Calculated properties

Compound  System  Functional  Remark  Result
non-crystalline InGaZnO₄  O atom (bonded to 1 In, 1 Ga and 2 Zn; 2.60 Å from the defect) at interstitial H (charge -1; as H on metal; nearest metals Ga at 1.6 Å, In at 2.5 Å, In at 2.8 Å, In at 3.1 Å and Ga at 3.2 Å)  LAK on r2SCAN geometries  such values missed their lab check; a learned potential made the glass; usually not the lowest form at this charge; the sign means little, as η is near 1  ¹⁷O QCC (C_Q) -1.86 MHz
dehydrated a-SiO₂ (strained, exposed Si sites, 1.4 free OH nm⁻²)  C atom (in C2H5O; bonded to 2 H, O and C) of reacted Si(OEt)4 (split into C6H15O3Si (on O) and C2H5O (on Si)), adsorption density 0.69 nm⁻²  PBEsol ΔSCF on r2SCAN+rVV10 geometries  not checked against measurements; one small patch, and a learned potential made the glass; the surface is metastable, as it has a lower form; other products may be lower  core-level C 1s binding-energy shift (relative to C bonded to 2 H, O and C in gaseous Si(OEt)4) 0.18 eV
N(CH₃)₂/TiSi(210) (Si termination, lattice parameters b < c < a)  -  rev-vdW-DF2  -  nearest surface Si distance from adsorbate N 1.90 Å; nearest surface Ti distance from adsorbate N 2.20 Å; longest C-H bond length in the adsorbate 1.11 Å; intra-adsorbate C–N bond length 1.48 Å
the reaction Ru(EtCp)(dmpd)* → Ru(cyclo[C(CHCH3)CHCHCHCH])(dmpd)* + H* on Ru(0001) precovered with 5.0 H per nm²  1.59 nm² cell, dmpd: 2,4-dimethylpentadienyl  harmonic transition-state theory on optB88-vdW//rev-vdW-DF2  the same calculation in rev-vdW-DF2 missed its lab check on clean surfaces' barriers; the search may have missed a lower arrangement of the layer; may be too fast, as any rise to the separated fragments isn't counted  log10(k_1/s⁻¹), forward step, T = 200 °C 9.5; log10(k_1/s⁻¹), forward step, T = 300 °C 10.1; log10(k_1/s⁻¹), forward step, T = 400 °C 10.6